Within r2SCAN ΔSCF on HSE06 geometries, an O atom (bonded to 2 Si at 1.63 to 1.64 Å with an angle of 127°; 2.4 Å from the defect's centre; 2.3 Å into the amorphous SiO2 from the interface at the C face (000-1) of 4H-SiC) at an O vacancy (charge 0; 1.5 Å into the amorphous SiO2 from the interface at the C face (000-1) of 4H-SiC) in a stack of SiO2 (nitrided) on SiC (4H polytype, polar planes) (remark: atoms' shifts narrowly missed their lab check; one small model of the interface) is found to have an O 1s BE shift vs. the same atom without the defect of -0.19 eV.
Within hybrid DFT (HSE06), the Vac_O–C_Al pair in alpha-Al2O3 [R-3c] (net spin 0 μB at charge +3 and 1 μB at charge +2, in a metastable form at charge +3) (remark: one charge is never the lowest (negative U); such energies were too low in their lab check) is found to have an Eem^vert (e⁻ capture, initial q = +3) of 2.55 eV, a vertical optical ionization energy, electron to the conduction band, initial charge state +2 of 7.13 eV, a vertical PL energy, valence band hole captured by the defect at q = +2 of 0.99 eV and an E_opt (vertical), hole photoionization to the valence band from charge +3 of 5.56 eV.
Within rev-vdW-DF2//r2SCAN+rVV10, the etch step (*Si)2(*SiH)SiH + F2(g) → (*Si)2SiHF + *SiHF (F2 breaking the Si-Si dimer bond; doped with As; As in place of a subsurface Si, two bonds from the site) on Si(100)-(2×1), with one H on each dimer atom (1.18 nm² cell) (remark: not checked against measurements; a state is metallic, and so sensitive to the k-mesh; for very heavy doping, and the dopant's effect is uncertain by about 0.1 eV) is found to have an E_rxn (product minus isolated reactants) of -7.37 eV.
Mn diffusion along the coincidence interface of Cu(001) with TiN(001) (matched at 13:9 surface cells, rotated by 33.7°, TiN strained by 1.5% and 1.5%) was studied in RPBE (remark: the same calculation in r2SCAN missed its lab check; an idealized interface), where its solute segregation energy from the preferred site in bulk copper (negative for binding) equals -0.47 eV.
Within DFT (r2SCAN), an O-vacancy defect close to the HfO2-on-GaAs(001) interface (GaAs termination: Ga) (4.4 Å into the amorphous HfO2 from interface 2, the lower cation-terminated (001) face of GaAs against HfO2, at a site bonded to 3 Hf, Fermi level at the VBM of GaAs, against O2 molecules) (remark: one site in one model; not checked against measurements) is found to have an E_f (q = +1) of 5.08 eV and an E_f (q = 0) of 6.61 eV.
The P recoil in cubic GaP [F-43m] (bonded to 4 Ga, 144-atom cell at 0 K, kicked along [0.17 -1 0.01], 48° from pointing at a bonded neighbour, on a line that passes 1.6 Å from the Ga atom 4.2 Å ahead, one trajectory after a recoil of 17.2 eV) was studied in DFT (r2SCAN) (remark: not checked against measurements), where its stored energy E_stored of the displacement damage after structural relaxation equals 7.84 eV.
The band of the rock of CH3 bonded to In (mixed with the motion of the slab's own bonds; 3 modes per cell) at the reacting site after the step O-SiMe3* + InMe3 → O-InMe2* + SiMe4 (earlier: SiMe3(NMe2) binds at O-H and loses NMe2 as HNMe2) on SiO2(101) (α-cristobalite, 4.9 single silanols/nm²) (1.6 nm² cell) was studied in rev-vdW-DF2 (remark: such values missed their lab check in r2SCAN+rVV10; the product may have lower forms; less sure, as it couples to atoms that were held), where its intensity-weighted band center in the harmonic approximation equals 727 cm-1.
Within r2SCAN-D4/SMD//B3LYP-D4, the aqueous cleavage of the Si-O bond of SiF3-OSi(OH)3 (a cluster model of SiO2) by acid hydrolysis with H3O⁺ (no further explicit waters, etchant at 1 mol/L, associative path) (remark: this method missed its lab check; with so few waters the barrier may be far off) is found to have a maximum Gibbs energy rise from the reactants or any minimum to a later transition state at 25 °C of 108.7 kJ mol⁻¹ and a common logarithm of the transition-state theory (TST) rate per bond per second in 1 molar etchant at 25 °C of -6.2.
Within r2SCAN+rVV10, TiO2:P (anatase, 4 P in place of Ti plus 1 vacant Ti site per 12 f.u.) (lowest arrangement found, stress-free, space group P1, the ideal anatase cell's axes a ≤ b) (remark: not checked against measurements; the anatase cell is partly reconstructed) is found to have a unit-cell dimension a of 3.503 angstrom, a unit cell parameter b of 3.763 angstrom, a lattice parameter c of 10.321 angstrom, a V_cell/Z of 33.94 Å^3 and a greatest deviation of any interaxial angle from 90° of 2.7 °.
Ba-doped antipolar orthorhombic Pbca Hf0.5Zr0.5O2 with 6.25% Ba on the cation sites and 3.12% charge-compensating O vacancies on the O sites (clamped to the polar phase's (001) plane at -2% biaxial strain, in its own lowest orientation, one quasi-random Hf15Zr15Ba2O62 cell) was studied in DFT-PBEsol (remark: not checked against measurements), where its ΔE relative to the polar Pca2_1 film equals -49.6 meV per formula unit.
Within DFT (r2SCAN), an O atom (bonded to 1 In, 1 Ga and 1 Zn; to 1 In and 2 Ga without the defect; 3.69 Å from the defect) at interstitial H (charge +1; as a hydroxyl; nearest metals In at 2.7 Å, Zn at 2.9 Å, In at 3.0 Å, Zn at 3.0 Å and In at 3.0 Å) in amorphous In-Ga-Zn oxide (In:Ga:Zn = 2:2:1) (remark: such values missed their lab check; a learned potential made the glass; includes a lasting rearrangement of the glass) is found to have a C_Q (e²qQ/h) of ¹⁷O of 4.84 MHz and a ηQ of 0.76.
the transition state of the gas-phase ligand exchange SiH2I2 + Al(CH3)2Cl → SiHClI2 + AlH(CH3)2 (singlet path) was studied in ωB97X-D3(BJ), where its forming Al–H bond length equals 1.72 angstrom and its Mayer bond order of the forming Al-H bond equals 0.36.